Si(100)-(2×1), with one H on each dimer atom, reaction Si-H* + SiHCl3 → Si-SiHCl2* + HCl, 1.18 nm² cell by r²SCAN+rVV10 → H–Cl separation at the saddle point for the bond that forms 1.89 Å, Si-Si separation at the saddle point (bond formed in the reaction) 2.71 Å, d_TS(Si–H) of the bond cleaved in the reaction 1.74 Å, d_TS(Si–Cl) of the bond cleaved in the reaction 2.82 Å, TS imaginary frequency (lower bound) 532 cm-1
amorphous SiO2 with 4.1 OH per nm², reaction O-H* + SiCl4 → O-SiCl3* + HCl, 1.45 nm² cell by r²SCAN+rVV10 (remark: one patch of a glass that a learned potential made; the slab has a lower form) → H–Cl separation at the saddle point for the bond that forms 2.43 Å, Si–O separation at the saddle point for the bond that forms 1.89 Å, H–O separation at the saddle point for the bond that forms 1.42 Å, O-H interatomic distance at the TS geometry (shorter of two bonds broken in the reaction) 0.98 Å, longer of the two scissile O–H bond lengths in the TS geometry 1.05 Å, d_TS(Si–Cl) of the bond cleaved in the reaction 2.26 Å
hydroxylated m-ZrO2(-111) slab carrying 4.5 bridging OH per nm², reaction O-H* + MoCl5 → O-MoCl4* + HCl, 1.33 nm² cell by r²SCAN+rVV10 → H–Cl separation at the saddle point for the bond that forms 1.62 Å, Mo–O separation at the saddle point for the bond that forms 1.91 Å, d_TS(O–H) of the bond cleaved in the reaction 1.11 Å, TS imaginary frequency (lower bound) 260 cm-1
Cu2O(100) with 5.6 bridging OH per nm² (a model of copper's native oxide), reaction O-H* + HfCpCl3 → O-Hf(C5H5)Cl2* + HCl (HfCpCl3 = trichloro(cyclopentadienyl)hafnium), 1.43 nm² cell by r²SCAN+rVV10 → H–Cl separation at the saddle point for the bond that forms 1.69 Å, Hf–O separation at the saddle point for the bond that forms 2.04 Å, d_TS(O–H) of the bond cleaved in the reaction 1.11 Å, d_TS(Hf–Cl) of the bond cleaved in the reaction 3.47 Å, TS imaginary frequency (lower bound) 42 cm-1, ZPE correction to E_TS (reference: separated reactants) -0.07 eV
hydroxylated monoclinic HfO2(001), with 7.6 bridging OH per nm², reaction O-H* + ZrCl4 → O-ZrCl3* + HCl (first ligand exchange), 1.06 nm² cell by r²SCAN+rVV10 → saddle-point distance R(H···Cl) of the bond formed in the reaction 1.41 Å, saddle-point distance R(Zr···O) of the bond formed in the reaction 2.08 Å, TS bond length of the scissile O-H bond 1.40 Å, TS bond length of the scissile Zr-Cl bond 3.00 Å, lower limit of the transition-state imaginary vibrational frequency 240 cm-1
GaN(0001), with OH on three in four of the top Ga atoms and H2O on the rest, reaction O-H* + MoO2Cl2 → O-MoO2Cl* + HCl (first ligand exchange), 1.05 nm² cell by r²SCAN+rVV10 (remark: other bonds change too; the polar slab has an unscreened field) → TS distance between the H and Cl atoms that become bonded 1.48 Å, TS distance between the Mo and O atoms that become bonded 1.95 Å, d(O–H) at the TS (bond cleaved) 1.34 Å, d(Mo–Cl) at the TS (bond cleaved) 3.00 Å, lower limit of the transition-state imaginary frequency 609 cm-1
hydroxylated beta-Ga2O3 (010) surface with 5.8 terminal and 5.8 bridging OH groups per square nanometre, reaction O-H* + ZnCl2 → O-ZnCl* + HCl (first ligand exchange), 1.37 nm² cell by r²SCAN+rVV10 (remark: the saddle covers only a later part of the step) → TS distance between the H and Cl atoms that become bonded 1.47 Å, TS distance between the Zn and O atoms that become bonded 2.01 Å, d(O–H) at the TS (bond cleaved) 1.41 Å, d(Zn–Cl) at the TS (bond cleaved) 2.85 Å, lower limit of the transition-state imaginary frequency 680 cm-1
H/Ge(001)-(2×1), H-covered everywhere but the reaction site, reaction Cl* + H* → HCl(g) (recombinative desorption; both atoms leave one Ge atom) with both atoms from the first of two neighbouring top atoms that aren't dimerised (GeH-Cl and GeH-H), 2.56 nm² cell by r²SCAN+rVV10 → TS distance between the H and Cl atoms that become bonded 1.57 Å, d(Ge–H) at the TS (bond cleaved) 1.71 Å, d(Ge–Cl) at the TS (bond cleaved) 2.68 Å, lower limit of the transition-state imaginary frequency 673 cm-1